DFT results

1. BaRhZn2 (space group R3m): PBEsol mean atomic volume 22.8 Å³ per atom
2. ruthenia (RuO2) (space group #136), [110]–[001] shear strain: +5.4%: rVV10 computed band gap 0.00 eV [lab value: unstrained RuO2 (rutile, P42/mnm): band gap 0 eV (metallic, no gap)]
3. Sr6Bi3IBr2 (space group C2/m): PBEsol lowest Γ-point phonon frequency excluding acoustic modes (imaginary reported as negative) 31.33 cm⁻¹
4. PbBaCl4 (space group #123): optB88-vdW lowest Γ-point phonon frequency excluding acoustic modes (imaginary reported as negative) 32.35 cm⁻¹
5. Zn3S2Se (space group #160): HSE06 computed band gap 2.63 eV
6. Ir5Fe (space group #65): TPSS density of states N(E) averaged over approximately EF ± 0.4 eV 1.047 states/eV per atom, maximum atom-resolved spin moment 2.632 Bohr magnetons
7. LaSO3Cl (space group P21/m): PBEsol K0 44 GPa
8. AlRb2F6 (space group #164), keeping the K2AlF6 lattice: SevenNet-l3i5 (machine-learned potential) lowest Γ-point phonon frequency excluding acoustic modes (imaginary reported as negative) 76.49 cm⁻¹
9. NbTiY2Si2 (space group #115): r2SCAN+D3(BJ)-ATM net magnetic moment μ 0.12 μ_B/atom
10. Sr2SBr2 (space group R-3m): vdW-DF-cx E_form -2.47 eV/atom
11. BeO (space group I4/m), +3% biaxial strain in the (001) plane: PBEsol E(ε) − E(0) 15.87 meV per atom, average in-plane stress (tensile positive) 10.45 GPa
12. CaMg7O8 (space group P3m1): PBEsol lowest Γ-point phonon frequency excluding acoustic modes (imaginary reported as negative) 123.1 cm⁻¹, orientationally averaged electronic relative permittivity εr,∞ 3.142, direction-averaged n(0) 1.772, Δn (ne − no) 0.024